Computed values

crystal; space group; case; lab value; theory; remark; net magnetic moment [μB/atom]
F6Re; R-3; using the MnF6 cell parameters; -; rVV10; -; 0.14
L12 CrPt3; -; -; saturation moment per atom = 0.545 μB (Cu3Au type, 0 K, ordered state); vdW-DF-cx; -; 0.66
Ga2NiRh3; P-3m1; uniaxial strain ε = -1% along [1-100]; -; r²SCAN; -; 0.30
FePdNi4; C2/m; -; -; PBEsol+SOC; -; 0.93
MoO6TaV2; R3; ε_biax = -0.8% in the (0001) plane; -; r²SCAN; doubtful: the cells may differ in a second way, such as a distortion that only some of them made, so their differences needn't come from the stated change; 0.30
RhSnU; P-62m; -; -; PBEsol; -; 0.70
CoIrMnSn; F-43m; -; -; WC; -; 1.25
CrSb2Se6; R3; -; -; TM; -; 0.24
Cs2F6Ir; P-3m1; -; -; BLYP; -; 0.11
Ba2RuS6Sr; I4/m; -; -; mBEEF; -; 0.00
B8FeMn; P2/m; -; -; r²SCAN; -; 0.05
Cr5CuSe8; F-43m; ε_biax = -2.4% in the (001) plane; -; r²SCAN; -; 1.07